Ag2In2SiS6 in Cc, #9 was studied in DFT-r2SCAN, where its D_calc equals 4.34 g/cm³, its E_hull (compound itself excluded from the hull) equals -8 meV atom⁻¹ and its atomisation energy per atom equals 3.63 eV/atom. As measured, it has a density of 4.443 g/cm³ (monoclinic, calculated from X-ray cell).
Cu3Mo2O9 in Pnma was studied in DFT-r2SCAN, where its D_calc equals 4.51 g/cm³, its E_hull (compound itself excluded from the hull) equals 10 meV atom⁻¹ and its atomisation energy per atom equals 4.98 eV/atom.
Within DFT-r2SCAN, chalcopyrite CuInSe2 in I-42d (no spin) is found to have a D_calc of 5.68 g/cm³, an atomisation energy per atom of 3.40 eV/atom and a DOS at EF of 0.002 per eV per atom. Experimentally, CuInSe2 (I-42d) has a density of 5.75 g/cm³ and a cohesive energy of 3.239 eV per atom (heat of atomization).
Within r2SCAN+U, CaMg30TiO32 in P4/mmm, #123 is found to have a D_calc of 3.63 g/cm³ and an E_hull (compound itself excluded from the hull) of 32 meV atom⁻¹.
tantalum metal in Pm-3n, #223 was studied in r2SCAN+rVV10, where its D_calc equals 16.38 g/cm³, its atomisation energy per atom equals 8.32 eV/atom and its DOS at EF equals 0.489 per eV per atom. As measured, Ta (Im-3m) has a density of 16.6 g/cm³ (bulk) and a cohesive energy of 780.5 kJ/mol.
MgVO3 in Cmcm, #63 was studied in r2SCAN+U, where its D_calc equals 2.95 g/cm³ and its E_hull (compound itself excluded from the hull) equals -1 meV atom⁻¹.
Within r2SCAN+rVV10, IrGa15Bi8P8 in C2, #5 is found to have a D_calc of 6.60 g/cm³, an E_hull (compound itself excluded from the hull) of 158 meV atom⁻¹, an atomisation energy per atom of 3.34 eV/atom and a DOS at EF of 0.12 per eV per atom.
Within DFT-r2SCAN, Pt5Se8 in F-43m is found to have a D_calc of 9.25 g/cm³, an E_hull (compound itself excluded from the hull) of 54 meV atom⁻¹, an atomisation energy per atom of 4.12 eV/atom and a DOS at EF of 0.10 per eV per atom.
KBi2CuS4 in Cmc2_1, #36 was studied in r2SCAN+rVV10, where its D_calc equals 5.57 g/cm³, its E_hull (compound itself excluded from the hull) equals 2 meV atom⁻¹ and its atomisation energy per atom equals 3.47 eV/atom.
Within r2SCAN+rVV10, Ag3ZrTe4 in P-43m, #215 is found to have a D_calc of 6.02 g/cm³, an E_hull (compound itself excluded from the hull) of 91 meV atom⁻¹, an atomisation energy per atom of 3.52 eV/atom and a DOS at EF of 1.02 per eV per atom.
Cu2GeTeS2 in Imm2, #44 was studied in DFT-r2SCAN, where its D_calc equals 5.19 g/cm³, its E_hull (compound itself excluded from the hull) equals 25 meV atom⁻¹ and its atomisation energy per atom equals 3.61 eV/atom.
Within DFT-r2SCAN, Cu2ZnO4 in I4_1/amd, #141 is found to have a D_calc of 5.57 g/cm³, an E_hull (compound itself excluded from the hull) of 41 meV atom⁻¹ and an atomisation energy per atom of 3.81 eV/atom.